Formula & Space group & Functional & Result \\
\hline
Mg5ZnGa2 & P63/mmc & r2SCAN meta-GGA & magnitude of CQ(Ga) 3.38 MHz; frequency of the uppermost Ga NQR line 1.69 MHz \\
ZrCuAu2Zn2 & P-3m1 & r2SCAN meta-GGA & magnitude of CQ(Cu) 4.95 MHz; frequency of the uppermost Cu NQR line 2.47 MHz; zinc electric field gradient (Vzz) 4.83 ×10²¹ V/m²; (Vxx − Vyy)/Vzz at the Zn site 0.00; magnitude of CQ(Zn) 14.2 MHz; frequency of the uppermost Zn NQR line 4.27 MHz \\
ZnMnSn2O6 & R3 & r²SCAN+U & magnitude of CQ(Mn) 23.2 MHz; frequency of the uppermost Mn NQR line 6.97 MHz \\
Ba2SrAg2 & P4/mbm & r2SCAN meta-GGA & magnitude of CQ(Sr) 6.21 MHz; frequency of the uppermost Sr NQR line 1.04 MHz; silver electric field gradient (Vzz) 3.75 ×10²¹ V/m²; (Vxx − Vyy)/Vzz at the Ag site 0.71 \\
BiRuO₄ & Cmcm, No. 63 & r2SCAN meta-GGA & magnitude of CQ(Ru) 24.5 MHz; frequency of the uppermost Ru NQR line 7.24 MHz \\
ZrGa & Cmcm & r2SCAN meta-GGA & magnitude of CQ(Ga) 10.3 MHz; frequency of the uppermost Ga NQR line 5.88 MHz \\
Ba₂Zn₄Sn₃Bi & P4̄m2, No. 115 & r2SCAN meta-GGA & magnitude of CQ(Bi) 573 MHz; frequency of the uppermost Bi NQR line 95.4 MHz \\
CsCuZrTe₂S & Cmcm, No. 63 & r²SCAN+rVV10 & magnitude of CQ(Cu) 16.8 MHz; frequency of the uppermost Cu NQR line 9.27 MHz; zirconium electric field gradient (Vzz) -2.58 ×10²¹ V/m²; (Vxx − Vyy)/Vzz at the Zr site 0.15; magnitude of CQ(Zr) 11.0 MHz; frequency of the uppermost Zr NQR line 3.28 MHz \\
Sr₂LaIr₉ & R3̄m, No. 166 & r2SCAN meta-GGA & magnitude of CQ(La) 65.1 MHz; frequency of the uppermost La NQR line 13.9 MHz \\
CuSbAsTe & R3̄m, No. 166 & r²SCAN+rVV10 & magnitude of CQ(Sb) 168 MHz; frequency of the uppermost Sb NQR line 50.4 MHz; arsenic electric field gradient (Vzz) -2.71 ×10²¹ V/m²; (Vxx − Vyy)/Vzz at the As site 0.00; magnitude of CQ(As) 20.4 MHz; frequency of the uppermost As NQR line 10.2 MHz \\
AgTeCl & C2/m, No. 12 & r²SCAN+rVV10 & magnitude of CQ(Cl) 14.9 MHz; frequency of the uppermost Cl NQR line 7.62 MHz \\
BaZn₂In₂ & I4/mmm, No. 139 & r2SCAN meta-GGA & magnitude of CQ(Zn) 4.63 MHz; frequency of the uppermost Zn NQR line 1.39 MHz; indium electric field gradient (Vzz) -8.57 ×10²¹ V/m²; (Vxx − Vyy)/Vzz at the In site 0.00; magnitude of CQ(In) 160 MHz; frequency of the uppermost In NQR line 26.7 MHz \\